Computed values

formula & space group & system & method & remark & formation energy [eV per atom] \\
\hline
VZrSi$_{2}$O$_{7}$ & C2, #5 & spins ferromagnetic & DFT (LDA) & doubtful: it includes the strain energy of another functional's geometry & -2.98 \\
intermetallic Zr$_{4}$Ti$_{2}$VBi & Amm2, #38 & - & MACE-MPA-0 (machine-learned potential) & - & 0.01 \\
Be$_{4}$HgSSe$_{4}$ & R3m, #160 & - & PET-OMat-S (machine-learned potential) & - & -0.63 \\
intermetallic MnIr$_{4}$CuGa$_{2}$ & P4/mmm, #123 & - & PET-OMat-S (machine-learned potential) & not the ground state & -0.26 \\
PbSi$_{5}$Ge$_{6}$ & P3m1, #156 & - & DFT (LDA) & doubtful: it includes the strain energy of another functional's geometry & 0.12 \\
iron oxide Fe$_{6}$O & P$\bar{3}$1m, #162 & - & SCAN & doubtful: it includes the strain energy of another functional's geometry & -0.23 \\
titanium niobium silicide TiNb$_{2}$Si$_{2}$ & P4/mbm, #127 & - & DFT (r2SCAN) & - & -0.82 \\
iridium lithium copper germanide Ir$_{8}$Li$_{3}$CuGe$_{4}$ & I4/mmm, #139 & - & mBEEF & doubtful: it includes the strain energy of another functional's geometry & -0.23 \\
intermetallic Mn$_{5}$Al & Cmmm, #65 & - & DFT (PBEsol) & - & -0.12 \\
TlYSeTe & P$\bar{6}$m2, #187 & - & DFT (r2SCAN) & - & -1.43 \\
zinc lead fluoride ZnPbF$_{6}$ & P$\bar{3}$, #147 & - & DFT (PBEsol) & - & -1.95 \\
Pd15AgSn4 & P4/mmm & - & SG4 & - & -0.45 \\
calcium bismuth tantalum oxide Ca$_{2}$BiTaO$_{6}$ & Fm$\bar{3}$m, #225 & - & WC & doubtful: it includes the strain energy of another functional's geometry & -2.33 \\
VAg3 & Pm-3m & - & r2SCAN+rVV10 & doubtful: it includes the strain energy of another functional's geometry & 0.27 \\
intermetallic MgPd$_{5}$Al$_{4}$ & P4/mmm, #123 & - & DFT (LDA) & doubtful: it includes the strain energy of another functional's geometry & -0.89 \\
ordered GeS$_{0.2}$Se$_{0.6}$Te$_{0.2}$ & I4mm, #107 & - & LAK & doubtful: it includes the strain energy of another functional's geometry & -0.01 \\
intermetallic WMo$_{2}$Ni & R$\bar{3}$m, #166 & - & r2SCAN+rVV10 & - & 0.39 \\
barium lanthanum silver selenide BaLaAgSe$_{3}$ & P2$_{1}$/m, #11 & - & vdW-DF2 & doubtful: it includes the strain energy of another functional's geometry & -1.64 \\
Sn$_{3}$TaSSe$_{7}$ & P3m1, #156 & - & rVV10 & - & -0.39 \\
WReS$_{3}$Se & P3m1, #156 & - & DFT (PBEsol) & doubtful: it includes the strain energy of another functional's geometry & -0.56 \\
Ce$_{2}$S$_{2}$Te & I4/mmm, #139 & - & hybrid DFT (HSE06) & doubtful: it includes the strain energy of another functional's geometry & -2.20 \\
ordered CdS$_{0.5}$Te$_{0.5}$ & R3m, #160 & R3m order with 38% unlike pairs & hybrid DFT (HSE06) & - & -0.62 \\
zirconium tantalum germanide Zr$_{3}$TaGe$_{2}$ & P$\bar{3}$m1, #164 & - & PET-OMat-S (machine-learned potential) & - & -0.47 \\
intermetallic Au$_{4}$Ag$_{2}$Li$_{3}$ & C2/m, #12 & - & DFT (r2SCAN) & doubtful: it includes the strain energy of another functional's geometry & -0.34 \\
intermetallic RhPtCu$_{2}$Al$_{2}$ & Fmm2, #42 & - & DFT (r2SCAN) & - & -0.24 \\
chromium vanadium tungsten nitride CrV$_{2}$WN$_{4}$ & P$\bar{6}$m2, #187 & - & DFT (r2SCAN) & - & -0.87 \\
intermetallic PtZn$_{2}$Al & P6$_{3}$/mmc, #194 & - & LAK & doubtful: it includes the strain energy of another functional's geometry & -0.58 \\
LaIr2Zn2 & I4/mmm & - & SCAN & doubtful: it includes the strain energy of another functional's geometry & -0.42 \\
NbNO5 & P4/nmm & - & MS1 & - & -1.09 \\
strontium tantalum bismuth oxide SrTaBiO$_{6}$ & P312, #149 & - & hybrid DFT (HSE06) & - & -2.20 \\
intermetallic CoPdAu$_{2}$In & P3m1, #156 & - & hybrid DFT (HSE06) & - & -0.23 \\
intermetallic Co$_{2}$Ni & C2/m, #12 & - & SevenNet-0 (machine-learned potential) & - & 0.02 \\